Simulation summary

TaNbN2 (Cm), at 12 GPa / r²SCAN / maximum first-shell N–neighbour separation r_max: 2.108 Å / ΔV/V: -4.457 %
C₇H₆FN₃O₄S₂ (P1, triclinic), +2.4% equibiaxial strain in (001) / HSE06+D3 / maximum first-shell N–neighbour separation r_max: 1.295 Å
MgLa3N (Pmmm), -1% biaxial strain in the (010) plane / r²SCAN / maximum first-shell N–neighbour separation r_max: 2.602 Å / strain component in the direction normal to (010): 0.618 %
C₃H₆N₆O₅ (P2₁/c, monoclinic), P = 6 GPa / r²SCAN+D3(BJ) / maximum first-shell N–neighbour separation r_max: 1.374 Å / ΔV/V: -16.09 %
AlGa2N3 (Cmc21), -4.5% uniaxial strain along [001] / GGA-PBEsol / maximum first-shell N–neighbour separation r_max: 1.941 Å / average lateral strain: 1.039 %
Ca₂Fe₂N₃ (C2/m, monoclinic), -0.8% strain applied along the [010] axis / r²SCAN / maximum first-shell N–neighbour separation r_max: 1.935 Å / average lateral strain: 0.229 %
C₄H₃BrN₂ (P2₁/c, monoclinic), P = 2 GPa / r²SCAN+D3(BJ) / maximum first-shell N–neighbour separation r_max: 1.333 Å / ΔV/V: -10.92 %
InGa3Al2N6 (C222) / r²SCAN / maximum first-shell N–neighbour separation r_max: 2.116 Å
C6H11NO5 (P1), at 2 GPa / HSE06+D3 / maximum first-shell N–neighbour separation r_max: 1.051 Å / ΔV/V: -6.688 %
AgAuN2O6 (P2), at 4 GPa / GGA-PBEsol / maximum first-shell N–neighbour separation r_max: 1.293 Å / ΔV/V: -8.732 %
C₁₆H₈N₂ (P1̄, triclinic), P = 3 GPa / HSE06+D3 / maximum first-shell N–neighbour separation r_max: 1.155 Å / ΔV/V: -14.87 %
ZrGeSiN₄ (Imma, orthorhombic), +1% equibiaxial strain in (001) / r²SCAN / maximum first-shell N–neighbour separation r_max: 2.176 Å / strain component in the direction normal to (001): -0.977 %